[HSE06] ZnBeSe2 [Pna2_1], Cl_Se center (site 1 of 2), substituted fraction x = 1/16: substitution energy = 1.92 eV
[MACE-MPA-0 (machine-learned potential)] L21 SnPd2Tm, Sb_Sn center, substituted fraction x = 1/8: substitution energy = 0.03 eV
[LDA] Mg3Sc9O2 [P-3m1], Ni substituting for Mg (site 1 of 2), 1 in 6 (remark: doubtful: it includes the strain energy of another functional's geometry): substitution energy = 0.19 eV
[rVV10] MoNb2Ta2Se10 [Cm], Bi_Se center (site 8 of 10), substituted fraction x = 1/30: substitution energy = 1.71 eV
[MACE-MPA-0 (machine-learned potential)] TiZrHf3N5 [R3m], B_N center (site 2 of 5), substituted fraction x = 1/20: substitution energy = 1.99 eV
[HSE06] ZnIrY [Cmcm], Co_Ir center, substituted fraction x = 1/12 (remark: doubtful: it includes the strain energy of another functional's geometry): substitution energy = 2.28 eV
[PBEsol] GaNi4Zr [F-43m], Cd_Ga center, substituted fraction x = 1/4: substitution energy = 0.43 eV
[r2SCAN] Pd3CaSi2 [Imm2], Ge_Si center (site 2 of 2), substituted fraction x = 1/12: substitution energy = 0.32 eV
[PBEsol] MgLaSn [P63/mmc], In substituting for Mg, 1 in 12: substitution energy = 0.03 eV
[HSE06] GaSrSiH [P3m1], Al_Ga center, substituted fraction x = 1/9 (remark: doubtful: it includes the strain energy of another functional's geometry): substitution energy = -0.09 eV
[PBEsol] CuAlTe2 [I-42d], Na substituting for Al, 1 in 8: substitution energy = 0.74 eV
[MS1] A15 V3Au [Pm-3n], Al substituting for Au, 1 in 8 (remark: doubtful: it includes the strain energy of another functional's geometry): substitution energy = -0.48 eV
[r2SCAN] PbLaO2Cl [P2_1/m], Ba_La center, substituted fraction x = 1/6: substitution energy = 3.59 eV
[SevenNet-l3i5 (machine-learned potential)] Pt2NiCu3 [C2/m], Pd substituting for Pt, 1 in 12: substitution energy = 0.12 eV
[HSE06] Bi3IrO7 [Cmcm], Cl_O center (site 2 of 4), substituted fraction x = 1/28: substitution energy = 1.23 eV
[BEEF-vdW] Ti3Zr4N7 [P-1], Mo_Ti center (site 2 of 2), substituted fraction x = 1/6 (remark: doubtful: it includes the strain energy of another functional's geometry): substitution energy = 2.75 eV